crystal & space group & system & method & distance between the In-As neighbours that the load stretches most (at 27.5% tensile strain) [Å] & distance between the In-As neighbours that the load stretches most (at 30% tensile strain) [Å] \\
\hline
InAs & #216 & stretched along [111] with all other stress components relaxed to a constant 8 GPa hydrostatic pressure, stress and strain in excess of their hydrostatic values & r²SCAN & 2.984 & 3.001 \\